* (2×2)-O_fcc/Ir(111) at θ_O = 0.25, surface Ir atom (bonded to O and 9 Ir, and to W of the adsorbate; 1.1 Å below the adsorbate-free surface's top heavy atom; one of 2 alike) beside reacted W(CO)6 (split into C4O4W (on Ir and O) and 2 × CO (on Ir)), θ = 0.98 nm⁻²: PBEsol ΔSCF on r2SCAN+rVV10 geometries (remark: its lab check passed, but had no case like this; other products may be lower) Ir 4f7/2 BE (vs. E_F, one-point calibration to experiment) 60.72 eV, Ir 4f7/2 relative binding energy (substrate line set to zero) -0.08 eV